Calculated properties

compound	space group	method	result
trigonal Cs<sub>3</sub>(TeO<sub>3</sub>)I	P3	HSE06 hybrid DFT	theoretical smallest direct gap 5.05 eV; theoretical band gap with SOC 4.82 eV
rhombohedral ZnBe<sub>2</sub>N<sub>2</sub>	R-3m	HSE06 hybrid DFT	theoretical smallest direct gap 2.88 eV
monoclinic CaAlO<sub>2</sub>	P2<sub>1</sub>/c	r2SCAN meta-GGA	theoretical smallest direct gap 2.88 eV
vaesite (NiS<sub>2</sub>)	-	HSE06 hybrid DFT	theoretical smallest direct gap 2.49 eV
cubic Y<sub>3</sub>WN<sub>5</sub>	P-43m	r2SCAN meta-GGA	theoretical smallest direct gap 2.11 eV
rhombohedral In<sub>6</sub>ReO<sub>12</sub>	R-3	HSE06 hybrid DFT	theoretical smallest direct gap 1.56 eV
Na2Cd2OTe2	I4/mmm	r2SCAN meta-GGA	theoretical smallest direct gap 1.82 eV
SrAu4S3	C2/m	r2SCAN meta-GGA	theoretical smallest direct gap 1.32 eV